DFT results

GaB3PAs3 (Cm)
functional: LAK
electron effective mass: 0.31 electron masses

BiSAt (P2_1/m, No. 11)
functional: r²SCAN+D3(BJ)
electron effective mass: 0.25 electron masses

Ce2N2Te (P-3m1)
functional: MGGAC
electron effective mass: 2.29 electron masses

InGa3S2Se4 (P1, No. 1)
functional: DFT-PBEsol
electron effective mass: 0.14 electron masses

Mg2CuInSe4 (Cm, No. 8)
functional: r²SCAN+rVV10
remark: doubtful: the gap is so narrow that the bands may be inverted
electron effective mass: 0.10 electron masses

BaNb2O6 (C2/m)
functional: DFT-PBEsol
electron effective mass: 1.03 electron masses

KClF6 (R-3, No. 148)
functional: DFT-PBEsol
remark: doubtful
electron effective mass: 3.00 electron masses

YGeTe3 (P-31m)
functional: LDA+U
electron effective mass: 0.37 electron masses

Cs2CaMgSb2 (P-4m2, No. 115)
functional: mTASK
electron effective mass: 0.36 electron masses

Cs2RbKClF3 (Pm, No. 6)
functional: PBEsol+D3(BJ)
electron effective mass: 0.42 electron masses

GaPOS3 (P1, No. 1)
functional: mTASK
remark: doubtful
electron effective mass: 0.91 electron masses

ZrSn2SSe5 (P3m1, No. 156)
functional: rVV10
remark: doubtful: the gap is so narrow that the bands may be inverted
electron effective mass: 0.44 electron masses

RbCsAg3AuSb2 (Cm, No. 8)
functional: HISS+SOC
remark: doubtful
electron effective mass: 0.32 electron masses

Mg2Cd2SeTe3 (Fmm2, No. 42)
functional: optPBE-vdW
electron effective mass: 0.12 electron masses

Sr3Ca2Bi2O2 (P-4m2, No. 115)
functional: DFT-r2SCAN
electron effective mass: 0.23 electron masses

O3-NaCoO2
functional: DFT-PBEsol
electron effective mass: 1.06 electron masses